First-principles data

formula, case, functional, remark, result
solid Cu(C7H10F6NO)2 (C7H10F6NO has SMILES CNC(C)CC([O-])(C(F)(F)F)C(F)(F)F), "molecular solid crystallizing in P2/c, primitive cell containing 2 formula units", rev-vdW-DF2, this method missed its lab check on differences between like compounds; this functional's sublimation energies depend on the pseudopotentials, sublimation energy at 0 K without ZPE 123.4 kJ/mol; Δ_subH at 298 K 117.6 kJ/mol; static sublimation energy without molecular relaxation 144.1 kJ/mol; molecular relaxation energy (gas-phase minimum minus isolated molecule at its crystal geometry) -20.7 kJ/mol
silicon, "V_Si center, total magnetic moment 1 μB for q = +1 and 0 μB for q = 0", HSE06, "the spin is unsure; a lower electronic state was found; may be wrong, to judge by measurements; from an extrapolated curve; such values missed their lab check", "E_rel (q = +1, from the q = 0 geometry) 0.32 eV; HR factor, q = +1, starting at the q = 0 geometry 23"
"Be–Si pair (neutral atoms, isolated)", "state: lowest found, energy reference: free atoms", scalar-relativistic CCSD(T), "not checked against measurements; less sure, as one determinant describes the pair poorly", interatomic potential at 2 Å -1.092 eV
(101)-oriented α-cristobalite SiO2 with 4.9 single surface silanol groups per square nanometer, "etch step (*O)3Si(OCH3) + HF(g) → (*O)3SiF + CH3OH(g) (HF replacing OCH3), 1.63 nm² surface cell", HSE06-D3(BJ)//r2SCAN+rVV10 with a CCSD(T) cluster correction, not checked against measurements, E_ads of the reactant (negative if bound) -0.66 eV; reaction energy from separated reactants to separated products -0.25 eV; energy of the adsorbed products relative to the separated reactants -0.86 eV; desorption energy of the gas-phase product 0.61 eV
elementary step RhH(PF3)2* + H* → Rh(PF3)2* + H2* on Rh(111), -, r2SCAN+rVV10//rev-vdW-DF2, "the same calculation in rev-vdW-DF2 missed its lab check; a bond is so stretched that an adsorbate may be little more than its pieces; a ligand is bound by another atom than usual; the barrier may be far too high, as the path may not begin at the reactant's lowest pose; no saddle was found on the path; the slab's lower magnetic state isn't used", proposed-path barrier height with the reactants adsorbed far apart as the zero of energy 1.40 eV
amorphous InGaZnO4 (cooled at 3 K/ps), "Zn atom (bonded to 4 O at 1.94 to 1.99 Å), defect-free, quenched sample 1", LAK on r2SCAN geometries, such values missed their lab check; a learned potential made the glass, zinc-67 quadrupolar coupling C_Q -20.5 MHz
the gas-phase ligand exchange GeCl4 + AlI3 → GeCl3I + AlClI2, -, PW6B95-D3(BJ)//ωB97X-D3(BJ), not checked against measurements, activation enthalpy ΔH‡ at 298 K for the singlet pathway from isolated reactants 24.3 kJ/mol
magnesium oxide, "Li_Mg center, minimum-energy configuration at every charge state", HSE06, not checked against measurements, Ω_rel at q = 0 0.4 Å3
amorphous indium gallium zinc oxide with an atomic ratio of In:Ga:Zn = 4:2:3, "O atom (of a hydroxyl; neighbours Zn at 1.93 Å (which has 4 O), Zn at 2.20 Å (4 O), In at 2.37 Å (3 O); H at 0.994 Å; 0.99 Å from the defect) at interstitial H (charge -1; as a hydroxyl; nearest metals Zn at 2.5 Å, Zn at 2.5 Å, In at 2.6 Å, In at 2.9 Å and In at 3.0 Å)", HSE06 ΔSCF on r2SCAN geometries, "a learned potential made the glass; it may ionize in a larger cell; metals trap two of the electrons, and in HSE06 such forms are almost never as stable as charge +1; without the cell's charged background, about 0.2 eV higher per unit of positive charge", ΔEB(O 1s) with respect to the pristine-film O average 1.01 eV
elementary step C2H5* + O* → C2H4* + OH* on Ru(10-15), -, rev-vdW-DF2, this method missed its lab check, "ETS − EIS, with the reactants adsorbed separately as the initial state 1.36 eV"
"Si(100)-(2×1), with one H on each dimer atom versus amorphous SiO2 with 4.1 OH per nm²", "initial uptake of dicarbonyl(cyclopentadienyl)(ethyl)ruthenium with no inhibitor, precursor at 10 Pa", transition-state theory on optB88-vdW//r2SCAN+rVV10 (no better than guessing on published processes), "r2SCAN+rVV10 missed its lab check on sticking probabilities; first steps on ideal surfaces, not a film's selectivity; one patch of a glass that a learned potential made; the slab has a lower form; this approach missed its lab check on selectivity; uptake on SiO2 is rough", log10 of the ratio of the uptake rate on H-terminated Si to that on SiO2 at 150 °C -15.1; log10 of the ratio of the uptake rate on H-terminated Si to that on SiO2 at 250 °C -12.0; log10 of the ratio of the uptake rate on H-terminated Si to that on SiO2 at 350 °C -10.0
substitutional fluorine impurity (F_O) in amorphous In-Ga-Zn-O of composition In:Ga:Zn = 5:1:3, "threefold O site in the pristine host, with Ga at 1.79 Å, Zn at 1.88 Å and In at 2.10 Å", r2SCAN, a learned potential made the glass; not checked against measurements; one site in one model, "O vacancy filling energy relative to ½F2 (q = 0 empty, q = +1 filled, EF at the CBM, negative if exothermic) -4.91 eV; O vacancy filling energy relative to ½F2 (q = +2 empty, q = +1 filled, EF at the CBM, negative if exothermic) -3.84 eV"
"clean TiN(100) versus NH2/NH-terminated amorphous Si3N4 (4.3 and 4.3 nm⁻², respectively)", "initial uptake of tricarbonyl(2,3-dimethylbutadiene)ruthenium after the inhibitor 3-hexyne (100 Pa; a full layer wherever it stays), gas-phase precursor at a pressure of 10 Pa", transition-state theory on rev-vdW-DF2//r2SCAN+rVV10 (no better than guessing on published processes), "this method missed its lab check on sticking probabilities; first steps on ideal surfaces, not a film's selectivity; one patch of a glass that a learned potential made; the limits are for a further step that takes 1 s or no time; the slab has a lower form; this approach missed its lab check on selectivity; uptake on TiN(100) is rough", lower end of the estimated range of log10 of the TiN(100) versus Si3N4 uptake-rate ratio at 150 °C 15.7; lower end of the estimated range of log10 of the TiN(100) versus Si3N4 uptake-rate ratio at 250 °C 12.1; lower end of the estimated range of log10 of the TiN(100) versus Si3N4 uptake-rate ratio at 350 °C -14.6; upper limit of log10 of the uptake rate on TiN(100) over that on Si3N4 at 150 °C 17.1; upper limit of log10 of the uptake rate on TiN(100) over that on Si3N4 at 250 °C 13.4; upper limit of log10 of the uptake rate on TiN(100) over that on Si3N4 at 350 °C -8.8
interstitial O at the coincidence interface of RuAl(110) with Ti-terminated TiN(111), "one solute atom per 1.64 nm², matched at 13:21 surface cells, rotated by 11.3°, TiN strained by 1.7% and -1.2%", PBEsol, "the same calculation in r2SCAN missed its lab check; an idealized interface, with no sites tried inside the TiN; the conductor would break within itself first", "Δ(2γ_int) per solute atom in the Rice-Wang model, solute on the RuAl fracture surface (negative = embrittling) -0.08 eV"
"HF-exposed a-HfO2 (initially 6.7 OH/nm²), HF uptake 6.7 nm⁻²", 1.20 nm² surface cell, HSE06//r2SCAN+rVV10, "a rebuilt layer, which a real surface needn't reach; one patch of a glass that a learned potential made", ΔE_vac vs. the unmodified surface (referenced to the potential deep in the slab) 0.94 eV
aluminum arsenide, C_i center, HSE06, a lower state may be missing; this method missed its lab check, q_max (stable charge states) 1 e; lowest charge state that is stable -2 e
amorphous GaZnO_x (Ga/Zn = 1/1), "Zn atom (neighbours O at 1.98, 1.99 and 2.02 Å; H at 1.93 Å; nearest metal Ga at 2.92 Å; 1.77 Å from the defect) at an O vacancy holding one H (charge 0; as H on metal; the missing O was bonded to 2 Ga and 1 Zn; nearest metals Zn at 1.8 Å, Ga at 1.9 Å, Ga at 2.1 Å, Zn at 3.4 Å and Ga at 3.5 Å)", LAK on r2SCAN geometries, a learned potential made the glass; this form is never the stable one in HSE06, s-orbital spin population in the atom's PAW sphere 0.012 electrons; p-projected spin density integrated over the atomic PAW sphere 0.012 electrons; d spin density integrated over the atom's PAW sphere 0.013 electrons
reaction dmap* + N2H4* → Hdmap* + NH2NH* on Ni(111), "Hdmap: 1-dimethylamino-2-propanol, dmap: 1-dimethylamino-2-propoxide", optB88-vdW//rev-vdW-DF2, "the same calculation in rev-vdW-DF2 missed its lab check; the saddle is only one stage's, and another may be higher; DFT didn't follow the whole path", "ETS − EIS, with the reactants adsorbed separately as the initial state 0.75 eV"
non-crystalline In2O3, "In atom (bonded to 6 O; 2.66 Å from the defect) at an O vacancy (charge +2; the missing O was bonded to 4 In; nearest metals In at 2.0 Å, In at 2.4 Å, In at 2.5 Å, In at 2.7 Å and In at 3.2 Å)", LAK on r2SCAN geometries, "such values missed their lab check, which had only other elements; a learned potential made the glass; includes a lasting rearrangement of the glass; the sign means little, as η is near 1", QCC C_Q for In-115 -151 MHz
oxygen vacancy in amorphous indium–gallium–zinc oxide (In:Ga:Zn atomic ratio 2:1:3), "EF at CBM, ½O2 as reference state, 162-atom structure no. 1", DD-PBE0, a learned potential made the glass; not checked against measurements; corrected for the glass's own relaxation, "formation plus migration energy for long-range diffusion, from the lowest-energy site, charge state +2 3.40 eV"
bare TiN(100) surface, "reaction Mo(NMe2)4 → C8H23MoN4* + H* (by C-H scission, on the surface's metal atoms; Mo(NMe2)4 = tetrakis(dimethylamido)molybdenum) at a full inhibitor layer of bis(dimethylamino)dimethylsilane (bound by SiMe2(NMe2)2 → SiC4H12N* + C2H6N*; 1.1 per nm²), 1.78 nm² supercell", optB88-vdW//r2SCAN+rVV10, not checked against measurements; its electronic state is in doubt, "transition-state level, with the zero of energy at the separated reactants 0.86 eV; reaction barrier from the adsorbed state 1.78 eV; transition-state energy difference between the inhibited and uninhibited surfaces (inhibited − uninhibited, each at its best site) 3.54 eV"
amorphous indium gallium zinc oxide with an atomic ratio of In:Ga:Zn = 2:3:1, "O atom (bonded to 1 In and 2 Ga; 3.33 Å from the defect) at interstitial H (charge -1; as H on metal; nearest metals Zn at 1.6 Å, Ga at 2.6 Å, Ga at 2.7 Å, Ga at 3.1 Å and Ga at 3.1 Å)", HSE06 on r2SCAN geometries, such values missed their lab check; a learned potential made the glass; usually not the lowest form at this charge, ¹⁷O QCC (C_Q) 4.90 MHz
bare W(110), "reaction [C2H5O]* + Mo(NtBu)2(NMe2)2 → NMe2* + [C2H5O]Mo(NtBu)2(NMe2) (Mo(NtBu)2(NMe2)2 = bis(tert-butylimido)bis(dimethylamido)molybdenum) at a full inhibitor layer of ethanol (bound by EtOH → C2H5O* + ½ H2; 6.7 per nm²), 1.48 nm² cell, gas at 10 Pa", transition-state theory on optB88-vdW//r2SCAN+rVV10, not checked against measurements; the separated products may be too high; with estimated vibrations, log10(k_des/s⁻¹) of the gaseous product at 250 °C 12.6
amorphous indium gallium zinc oxide with an atomic ratio of In:Ga:Zn = 1:3:2, "O atom (bonded to 1 In and 2 Zn; 1.62 Å from the defect) at interstitial H (charge +1; as a hydroxyl; nearest metals Zn at 2.4 Å, Ga at 2.4 Å, In at 2.7 Å, Zn at 3.1 Å and In at 3.1 Å)", LAK on r2SCAN geometries, such values missed their lab check; a learned potential made the glass, ¹⁷O QCC (C_Q) 3.70 MHz